Computed values

Calculations on Pd9Zn2Sb [P4/mmm] with r2SCAN yield a Drude plasma frequency of 3.87 eV, a root-mean-square Fermi velocity of 3.13 ×10⁵ m/s, a ρ0 × λ of 12.5 ×10⁻¹⁶ Ω m², a lowest free-carrier plasma energy of 3.78 eV, a largest principal value of ωp of 3.91 eV and a resistivity–mean free path product along the best axis of 12.0 ×10⁻¹⁶ Ω m².
Calculations on Ca2PdRh3Sb4 [P-4m2] with r2SCAN yield an average Bader charge of Ca of 1.45 e, an average Bader charge of Rh of -0.85 e, an average Bader charge of Pd of -0.59 e and an average Bader charge of Sb of 0.06 e.